Calculated properties

## an antiparallel bilayer of ZrSe2 in AbC CbA stacking, at -4% biaxial strain, sites lettered from the bottom, anions in capitals
optB86b-vdW results
remark: not checked against measurements; rough, as the gap is nearly or fully closed; sensitive to the choice of valence shells
E_tot − E_tot(AbC AcB stacking): 65.72 meV per unit cell
interlayer distance between facing atomic planes: 3.523 Å

## an antiparallel bilayer of SnS2 in AbC CbA stacking, at -4% biaxial strain, sites lettered from the bottom, anions in capitals
r²SCAN+rVV10 results
remark: not checked against measurements
E_tot − E_tot(AbC AcB stacking): 62.43 meV per unit cell
interlayer distance between facing atomic planes: 3.735 Å